YScSe₂ (space group R3̄m), no spin; r2SCAN meta-GGA; volume 22.1 Å³/atom
Y₂ZrO₅ (space group C2/m); r2SCAN meta-GGA; volume 13.8 Å³/atom
BaAg₂Cd(PO₄)₂ (space group C2/m), no spin; r2SCAN meta-GGA; volume 13.6 Å³/atom
NaNbNi₂Sb₂ (space group I4̄2d); r2SCAN meta-GGA; volume 18.4 Å³/atom